According to HSE06 on r2SCAN+rVV10 geometries, the H-WSTe/MoSe2 heterobilayer with AbA CaC stacking (top layer Te-W-S from the bottom up) (site letters run upward, cations lowercase and anions uppercase, layers constrained to equal in-plane lattice constants) (remark: not checked against measurements) has a calculated band gap of 0.86 eV.